First-principles data

Compound & Case & Theory & Remark & Result \\
\hline
Ge & $\mathrm{S_{Ge}}$-$\mathrm{As_{Ge}}$ associate, at the measured lattice, charge +1, atom: Ge with 1 S at 2.37 Å and 3 Ge at 2.43 to 2.47 Å, 2.4 Å from the defect & r2SCAN & - & Ge Bader charge q (ground state) 0.27 e; Bader charge difference Δq of Ge (defective minus pristine crystal) 0.27 e \\
clean, dimerized Si$_{0.5}$Ge$_{0.5}$(100) with p(2x2) dimer buckling & surface Ge atom (bonded to 2 Ge, and to O of the adsorbate; 0.1 Å above the adsorbate-free surface's top heavy atom) beside reacted H2O2 (split into OH (on Ge and Si) and OH (on Si)), coverage = 0.82/nm2 & r²SCAN on r²SCAN+rVV10 geometries & one random arrangement of the alloy; other products may be lower & ground-state QTAIM charge of Ge 0.44 e; QTAIM charge of Ge in the presence of the core hole, including the hole's charge 0.33 e \\